{"formula": "thermal ALD of Mo on Mo(110) from MoF5, then (CH3)3CNH2", "case": "doses: 10 Pa for 2 s then 100 Pa for 10 s, with 5 s purges", "xc": "a mean-field microkinetic model on rev-vdW-DF2 (worse than guessing on published processes)", "remark": "this model missed its lab check; no growth of Mo; that may be false, as this functional puts deposition too far uphill", "net areal density of Mo atoms added per cycle at 200 °C [atoms/nm²]": 0.00, "net areal density of Mo atoms added per cycle at 300 °C [atoms/nm²]": 0.00, "net areal density of Mo atoms added per cycle at 400 °C [atoms/nm²]": 0.00}